Computed values

r2SCAN+D3(BJ) run on HfV2SnS8 (P2/m), spins ferromagnetic finished: electronic density of states near the Fermi level (within about 0.4 eV) = 0.378 states/eV per atom, degree of spin polarisation around E_F = 79.44 %, largest local spin magnetic moment μ_spin = 1.234 Bohr magnetons
AM05 run on MgZrRuRh (P4̄3m, #215) finished: electronic density of states near the Fermi level (within about 0.4 eV) = 0.503 states/eV per atom
PBEsol run on HfMn₂Ni₉ (P4/mmm, #123), +1.5% [100] uniaxial strain, lateral dimensions fixed finished: electronic density of states near the Fermi level (within about 0.4 eV) = 0.964 states/eV per atom, degree of spin polarisation around E_F = 13.97 %, largest local spin magnetic moment μ_spin = 3.204 Bohr magnetons, strain energy per atom = 2.159 meV per atom, uniaxial normal stress (compression negative) = 4.132 GPa
rev-vdW-DF2 run on Cr₃MnSe₈ (R3̄m, #166), under biaxial strain of -4.5% in the (0001) plane finished: electronic density of states near the Fermi level (within about 0.4 eV) = 0.630 states/eV per atom, degree of spin polarisation around E_F = 53.88 %, largest local spin magnetic moment μ_spin = 2.766 Bohr magnetons, strain energy per atom = 27.22 meV per atom, avg. in-plane stress (+ = tension) = -4.848 GPa
HSE06 run on Pu3Ge (P4mm) finished: electronic density of states near the Fermi level (within about 0.4 eV) = 0.575 states/eV per atom, largest local spin magnetic moment μ_spin = 4.973 Bohr magnetons
HLE17 run on W₂Re₃S₆Se₄ (Cm, #8) finished: electronic density of states near the Fermi level (within about 0.4 eV) = 0.408 states/eV per atom
PBEsol run on Ag₂MnGaSe₄ (Fmm2, #42) finished: electronic density of states near the Fermi level (within about 0.4 eV) = 0.323 states/eV per atom, degree of spin polarisation around E_F = 75.09 %, largest local spin magnetic moment μ_spin = 3.823 Bohr magnetons, relative energy vs. I4̄ ordering = 12.30 meV per atom
AM05 run on Ti3Ni4Ge2Si2 (Immm), +2% biaxial strain in the (001) plane finished: electronic density of states near the Fermi level (within about 0.4 eV) = 0.571 states/eV per atom
PBEsol run on MnCo₃Al₂Ga₂ (P4/mmm, #123), P4/mmm-type order, 17% pairs of dissimilar atoms finished: electronic density of states near the Fermi level (within about 0.4 eV) = 0.506 states/eV per atom, degree of spin polarisation around E_F = -3.85 %, largest local spin magnetic moment μ_spin = 2.267 Bohr magnetons, total energy with respect to the P4/mmm configuration with 8% unlike-atom pairs = -21.55 meV per atom
r2SCAN+rVV10 run on Lu2Co3NiSi4 (C222) finished: electronic density of states near the Fermi level (within about 0.4 eV) = 0.565 states/eV per atom
PBEsol run on Ga₅Al₃Bi₈ (Amm2, #38) finished: electronic density of states near the Fermi level (within about 0.4 eV) = 0.093 states/eV per atom
LDA run on C₄N₅S₃ (P1̄, #2), -2% [010] uniaxial strain finished: electronic density of states near the Fermi level (within about 0.4 eV) = 0.189 states/eV per atom
r2SCAN run on TiMoGe (Pnma, #62), +2% [010] uniaxial strain finished: electronic density of states near the Fermi level (within about 0.4 eV) = 0.490 states/eV per atom, strain energy per atom = 2.975 meV per atom, uniaxial normal stress (compression negative) = 2.986 GPa
LDA run on Mo₄SnS₆Se₄ (P3m1, #156), at p = 0.5 GPa finished: electronic density of states near the Fermi level (within about 0.4 eV) = 0.511 states/eV per atom
HSE06 run on Nb₃AlN₂ (P6₃/mmc, #194), under biaxial strain of -3% in the (0001) plane finished: electronic density of states near the Fermi level (within about 0.4 eV) = 0.467 states/eV per atom, strain energy per atom = 9.853 meV per atom, avg. in-plane stress (+ = tension) = -0.617 GPa
HSE06 run on WNbSeTe3 (P3m1), +2.25% shear strain between [1-100] and [11-20] finished: electronic density of states near the Fermi level (within about 0.4 eV) = 0.357 states/eV per atom
r2SCAN+rVV10 run on MnPbSb₂O₈ (Cmmm, #65), lattice parameters set to MnSnSb₂O₈ values finished: electronic density of states near the Fermi level (within about 0.4 eV) = 0.168 states/eV per atom, degree of spin polarisation around E_F = 72.00 %, largest local spin magnetic moment μ_spin = 4.043 Bohr magnetons
PBEsol run on CaCoCu₄O₆ (Pmm2, #25) finished: electronic density of states near the Fermi level (within about 0.4 eV) = 0.551 states/eV per atom, degree of spin polarisation around E_F = -25.30 %, largest local spin magnetic moment μ_spin = 2.371 Bohr magnetons
rev-vdW-DF2 run on Mo2Ta2S5Se3 (P3m1), at 3 GPa finished: electronic density of states near the Fermi level (within about 0.4 eV) = 0.454 states/eV per atom
PBEsol run on CoAlGe (P4/nmm, #129) finished: electronic density of states near the Fermi level (within about 0.4 eV) = 0.622 states/eV per atom
v2-sregTM run on Zr6MnAu (Pmmm) finished: electronic density of states near the Fermi level (within about 0.4 eV) = 1.020 states/eV per atom
SOGGA run on La4GePTe2 (Imma), Imma order with 62% unlike pairs finished: electronic density of states near the Fermi level (within about 0.4 eV) = 0.403 states/eV per atom
LDA run on Fe₂Ni₉Pb (P4/mmm, #123) finished: electronic density of states near the Fermi level (within about 0.4 eV) = 0.863 states/eV per atom, degree of spin polarisation around E_F = -39.60 %, largest local spin magnetic moment μ_spin = 2.842 Bohr magnetons
TPSS run on WAu3 (Pmmn) finished: electronic density of states near the Fermi level (within about 0.4 eV) = 0.995 states/eV per atom